r²SCAN ΔSCF on r²SCAN+rVV10 geometries gives a C atom (in a molecule with no bond to the surface; bonded to 3 H and Hf; one of 2 alike) of intact adsorbed HfCp2Me2 on amorphous Al2O3 with 7.2 OH per nm² (coverage 0.90 per nm²) (remark: not checked against measurements; one small patch, and a learned potential made the glass; the surface is metastable, as it has a lower form) a core-level C 1s binding-energy shift (relative to C bonded to 3 H and Hf in gaseous HfCp2Me2) of -0.61 eV, an initial-state part of the C 1s shift (relative to C bonded to 3 H and Hf in gaseous HfCp2Me2) of 0.02 eV and a final-state (screening) part of the C 1s shift (relative to C bonded to 3 H and Hf in gaseous HfCp2Me2) of -0.63 eV. r²SCAN ΔSCF on r²SCAN+rVV10 geometries predicts that a Hf atom (bonded to 4 O, and to O of the surface) of intact adsorbed Hf(OMe)4 on NH2-, OH- and NH-terminated amorphous Si2N2O (1.7, 3.4 and 3.4 per nm², respectively) (adsorbed at a surface density of 0.85 × 10¹⁴ per cm²) (remark: not checked against measurements; one small patch, and a learned potential made the glass; the surface is metastable, as it has a lower form; less sure for a transition metal in a compound) has a Hf 4f7/2 CLS vs. Hf bonded to 4 O in the free Hf(OMe)4 molecule of -0.28 eV, an initial-state part of the Hf 4f7/2 shift (relative to Hf bonded to 4 O in gaseous Hf(OMe)4) of 0.62 eV and a final-state (screening) part of the Hf 4f7/2 shift (relative to Hf bonded to 4 O in gaseous Hf(OMe)4) of -0.90 eV. rev-vdW-DF2 predicts that the band of the O-H stretch of weakly hydrogen-bonded OH bonded to Si (the higher in wavenumber of 2 such; 3 modes per cell) at the reacting site before the step O-H* + SiPh(OMe)3 → O-SiPh(OMe)2* + MeOH on α-cristobalite SiO2(101) surface with 4.9 single silanol groups per nm² (computational cell 1.6 nm² in area) has a mean bond length ⟨r⟩ of the stretching bonds of 0.976 Å. optB88-vdW on rev-vdW-DF2 geometries gives an ordered monolayer of the amine C12H27N (R-NH2 → RNH2*, R = dodecyl) on Ir(111) (clean surface) (packing density 3.93 molecules/nm², 1 per supercell) (remark: this kind of calculation missed its lab check; such changes were mostly too negative; noisy by about 0.05 eV) a work function shift relative to the uncoated surface of -3.09 eV. harmonic transition-state theory on RPBE//rev-vdW-DF2 predicts that CH3C(CH2)CH3(ads) → CH3C(CH2)CH2(ads) + H(ads) on Al/Cu-terminated θ-CuAl2(101) (remark: the surface itself rearranges) has a 300 °C reverse rate constant per site at unit coverages, log10(k/s⁻¹) of 9.6. r2SCAN gives an In atom (neighbours O at 2.04, 2.11, 2.23, 2.23 and 2.36 Å; H at 1.78 Å; nearest metal Ga at 3.09 Å; 1.78 Å from the defect) at interstitial H (charge -1; as H on metal; nearest metals In at 1.8 Å, In at 2.2 Å, Zn at 2.8 Å, In at 3.2 Å and Ga at 3.4 Å) in In-Ga-Zn oxide (amorphous, 3:2:1 metal atomic ratio) (remark: not checked against measurements; a learned potential made the glass; usually not the lowest form at this charge; without the cell's charged background, about 0.2 eV higher per unit of positive charge; with the core hole its sign may differ) an initial-state In 1s core-level binding energy shift relative to the In average in the defect-free film of -0.66 eV and a change in the atom's initial-state In 1s binding energy on introducing the defect of -0.48 eV. r²SCAN+rVV10 predicts that the W/o-Hf0.5Zr0.5O2/W stack in short circuit ((001)-oriented Pca2_1 film, (110)-oriented metal) (8 cation planes, ordered alloy, bcc W strained to fit the film, single-domain abrupt model, P vs cubic fluorite, top-interface electrode layer of Ru instead of W, P↑ toward the top) (remark: the same calculation in HSE06 missed its lab check; an electrode reconstructed) has an electron barrier height for polarization directed away from the interface of 1.62 eV, a φBn at the interface where P points from the film into the electrode of 2.47 eV, a hole SBH at the interface on the tail side of the polarization vector of 3.01 eV and a φBp at the interface where P points from the film into the electrode of 2.16 eV. optB88-vdW//rev-vdW-DF2 predicts that SiH2I adsorbed on Si-terminated tetragonal WSi2(112) precovered with 12.9 O per nm² (1.24 nm² cell) (remark: the same calculation in rev-vdW-DF2 missed its lab check on clean surfaces; the surface itself rearranges; may include a further rebuilding of the surface) has a formation energy referenced to gas-phase SiH4, HI and H2 of -1.36 eV.